Computed values

HfO2/SiO2 on Si0.75Ge0.25(001) strained to Si, O atom (bonded to 2 Si at 1.61 to 1.63 Å with an angle of 149°; 2.2 Å from the defect's centre; at the Si0.75Ge0.25/SiO2 interface at the channel's lower face) at a Si dangling bond (backed by two Ge and one O) with added Br (charge 0; 0.6 Å into the amorphous SiO2 from the Si0.75Ge0.25/SiO2 interface at the channel's lower face) in a stack / r2SCAN ΔSCF on HSE06 geometries (remark: atoms' shifts narrowly missed their lab check; one small model of the interface; the alloy is an ordered stand-in) / O 1s core-level shift (CLS) referenced to the same atom in the defect-free cell: 0.07 eV
clean NiAl(110), O atom (bonded to H and C, and to Al of the surface) of intact adsorbed phenol, adsorbed at an areal density of 1.08/nm² / r2SCAN ΔSCF on r2SCAN+rVV10 geometries (remark: not checked against measurements) / core-level O 1s binding-energy shift (relative to O bonded to H and C in gaseous phenol, after adding the adsorbate-free surface's work function): -0.66 eV / initial-state part of the O 1s shift (relative to O bonded to H and C in gaseous phenol, after adding the adsorbate-free surface's work function): 2.00 eV / final-state (screening) part of the O 1s shift (relative to O bonded to H and C in gaseous phenol, after adding the adsorbate-free surface's work function): -2.66 eV
amorphous indium gallium zinc oxide with an atomic ratio of In:Ga:Zn = 3:2:1, O atom (of a hydroxyl; neighbours Zn at 2.03 Å (which has 3 O), In at 2.23 Å (6 O); H at 0.985 Å; 0.98 Å from the defect) at interstitial H (charge +1; as a hydroxyl; nearest metals Zn at 2.4 Å, In at 2.6 Å, Zn at 2.8 Å, Ga at 3.2 Å and Ga at 3.4 Å) / r2SCAN ΔSCF (remark: a learned potential made the glass; without the cell's charged background, about 0.2 eV higher per unit of positive charge) / O 1s binding energy relative to the average for oxygen in the defect-free film: 0.89 eV
HfO₂ (amorphous) on MoS₂ (monolayer), O atom (bonded to 3 Hf at 1.97 to 2.23 Å; 3.8 Å from the defect's centre; 4.2 Å into the amorphous HfO2 from the interface) at an O vacancy with added F (charge +1; 1.0 Å into the amorphous HfO2 from the interface) in a stack / HSE06 ΔSCF on HSE06+D3(BJ) geometries (remark: atoms' shifts narrowly missed their lab check; one small model of the interface) / O 1s core-level shift (CLS) referenced to the same atom in the defect-free cell: 0.46 eV